Computed values

Y4HfZrP6 in Cmmm was studied in HSE06, where its polycrystalline longitudinal elastic wave velocity v_l equals 6.241 km s⁻¹, its transverse wave speed c_T in a polycrystalline solid equals 3.754 km s⁻¹ and its θ_D^el equals 449.2 K. Ba2LuAuO6 in Fm-3m was studied in PET-MAD-S 1.6+D3(BJ) (machine-learned potential), where its polycrystalline longitudinal elastic wave velocity v_l equals 5.429 km s⁻¹, its transverse wave speed c_T in a polycrystalline solid equals 3.204 km s⁻¹ and its θ_D^el equals 435.2 K. SrAu5 in F-43m was studied in PET-OMAD-S (machine-learned potential), where its polycrystalline longitudinal elastic wave velocity v_l equals 3.192 km s⁻¹, its transverse wave speed c_T in a polycrystalline solid equals 1.455 km s⁻¹ and its θ_D^el equals 180.6 K. Hf3WC4 in Pm-3m was studied in PET-OMAD-S (machine-learned potential), where its polycrystalline longitudinal elastic wave velocity v_l equals 5.931 km s⁻¹, its transverse wave speed c_T in a polycrystalline solid equals 3.518 km s⁻¹ and its θ_D^el equals 512.3 K.